DFT results

Compound  Space group  Functional  Average DOS within approximately ±0.2 eV of the Fermi level [states/eV per atom]
ZrMoSe2Te2  P3m1  hybrid DFT (HSE06)  0.229